[PBE] Zr2CN (P4/mmm), (110) surface, 7.0 Å film: mean distance to the nearest neighbour = 2.269 Å, distance between the film's outermost nuclei = 4.753 Å, shortest distance between two atoms = 2.201 Å
[r2SCAN] Nb4CN (P21/m), (010) surface, 9.3 Å film: mean distance to the nearest neighbour = 2.114 Å, distance between the film's outermost nuclei = 7.683 Å, shortest distance between two atoms = 2.029 Å
[PBE] Ta2AsP(010) surface (Imm2), 6.8 Å thick film: mean distance to the nearest neighbour = 2.527 Å, distance between the film's outermost nuclei = 5.673 Å, shortest distance between two atoms = 2.486 Å
[LDA] HgCdSeTe(11-20) surface (P3m1), 4.4 Å thick film: mean distance to the nearest neighbour = 2.588 Å, distance between the film's outermost nuclei = 2.953 Å, shortest distance between two atoms = 2.542 Å
[PBE] MnP-type NiSi (Pnma), (001) surface, 8.4 Å film: mean distance to the nearest neighbour = 2.280 Å, distance between the film's outermost nuclei = 7.011 Å, shortest distance between two atoms = 2.252 Å
[PBEsol] chalcopyrite cadmium germanium diarsenide(110) surface (I-42d), 8.4 Å thick film: mean distance to the nearest neighbour = 2.460 Å, distance between the film's outermost nuclei = 7.295 Å, shortest distance between two atoms = 2.340 Å
[PBEsol] NiCoSi4(100) surface (P4/nmm), 7.5 Å thick film: mean distance to the nearest neighbour = 2.299 Å, distance between the film's outermost nuclei = 5.801 Å, shortest distance between two atoms = 2.256 Å
[PBE] Zn4MgS5(11-20) surface (R3m), 3.9 Å thick film: mean distance to the nearest neighbour = 2.276 Å, distance between the film's outermost nuclei = 2.448 Å, shortest distance between two atoms = 2.262 Å
[PBE] hcp elemental lead(0001) surface (P63/mmc), 17.9 Å thick film: mean distance to the nearest neighbour = 3.464 Å, distance between the film's outermost nuclei = 14.65 Å, shortest distance between two atoms = 3.455 Å
[PBE] BSb (F-43m), (110) surface, 3.7 Å film: mean distance to the nearest neighbour = 2.204 Å, distance between the film's outermost nuclei = 2.218 Å, shortest distance between two atoms = 2.204 Å
[rev-vdW-DF2] NiMnTe2 (R3m), two-dimensional crystal, 3 ML: mean distance to the nearest neighbour = 2.560 Å, height between the outermost atoms = 17.59 Å, mean spacing of the layers = 6.892 Å
[PBEsol] W3MoTe8, two-dimensional crystal: mean distance to the nearest neighbour = 2.736 Å, height between the outermost atoms = 4.187 Å, lattice constant a = 6.881 Å, lattice constant b = 12.50 Å, mean distance from Mo to its 8 nearest neighbours = 2.774 Å, mean distance from W to its 8 nearest neighbours = 2.775 Å
[r2SCAN] CoThSi3(100) surface (I4mm), 10.3 Å thick film: mean distance to the nearest neighbour = 2.402 Å, distance between the film's outermost nuclei = 8.552 Å, shortest distance between two atoms = 2.167 Å
[PBE] dilithium cuprate(010) surface (Immm), 5.6 Å thick film: mean distance to the nearest neighbour = 1.907 Å, distance between the film's outermost nuclei = 3.850 Å, shortest distance between two atoms = 1.853 Å
[PBE] D022 vanadium trialuminide(100) surface, 3.8 Å thick film: mean distance to the nearest neighbour = 2.627 Å, distance between the film's outermost nuclei = 1.934 Å, shortest distance between two atoms = 2.552 Å
[PBEsol] rutile-type silicon(IV) oxide(001) surface, 4.0 Å thick film: mean distance to the nearest neighbour = 1.668 Å, distance between the film's outermost nuclei = 2.961 Å, shortest distance between two atoms = 1.642 Å
[PBEsol] RuMoN2(11-20) surface (P63/mmc), 7.1 Å thick film: mean distance to the nearest neighbour = 2.037 Å, distance between the film's outermost nuclei = 5.763 Å, shortest distance between two atoms = 1.986 Å
[PBEsol] In2GaAs3 (I-4m2), (100) surface, 8.4 Å film: mean distance to the nearest neighbour = 2.542 Å, distance between the film's outermost nuclei = 6.929 Å, shortest distance between two atoms = 2.446 Å
[PBEsol] SrF2 (Pnma), (010) surface, 3.8 Å film: mean distance to the nearest neighbour = 2.365 Å, distance between the film's outermost nuclei = 2.360 Å, shortest distance between two atoms = 2.363 Å
[PBE] TiVSi4 (Amm2), (010) surface, 5.2 Å film: mean distance to the nearest neighbour = 2.476 Å, distance between the film's outermost nuclei = 3.842 Å, shortest distance between two atoms = 2.407 Å
[rev-vdW-DF2] boron nitride (Fmm2), two-dimensional crystal, 1 layer thick: mean distance to the nearest neighbour = 1.450 Å, height between the outermost atoms = 0.000 Å, lattice constant a = 2.512 Å
[PBE] TlScS2(11-20) surface (P63/mmc), 7.6 Å thick film: mean distance to the nearest neighbour = 2.615 Å, distance between the film's outermost nuclei = 6.699 Å, shortest distance between two atoms = 2.421 Å
[LDA] Al2In2PAs3(010) surface (Cm), 8.2 Å thick film: mean distance to the nearest neighbour = 2.431 Å, distance between the film's outermost nuclei = 7.008 Å, shortest distance between two atoms = 2.328 Å
[PBE] AuSbTe2(11-20) surface (R3m), 4.1 Å thick film: mean distance to the nearest neighbour = 2.702 Å, distance between the film's outermost nuclei = 2.456 Å, shortest distance between two atoms = 2.660 Å